Q: What does PBE give for rock-salt ScSb in Fm-3m (-1% uniaxial strain along [001])?
A: The calculated band gap is 0.0 eV.

Task: estimate the PBE result for Fe₄Co₃Mn in P4/mmm.
Answer: density of states within about 0.2 eV of the Fermi level 0.893 states/eV per atom, spin polarisation near the Fermi level -9.58 % and largest spin moment on one atom 2.720 μB

Q: What does r2SCAN give for KCo₂In₉ in P6/mmm?
A: The density of states within about 0.4 eV of the Fermi level is 0.289 states/eV per atom.

Task: estimate the PW91 result for silver in Im3̄m.
Answer: density of states within about 0.2 eV of the Fermi level 0.282 states/eV per atom, mean Fermi velocity 14.01 10⁵ m/s, elastic constant C11 87.48 GPa, elastic constant C12 94.94 GPa and elastic constant C44 58.20 GPa